First-principles data

trigonal Te, biaxially strained by +1.5% in the (10-10) plane by PBE+D3(BJ) -> strain energy E$_{s}$ 2.955 meV per atom, half-trace of the in-plane stress tensor (compression negative) 1.009 GPa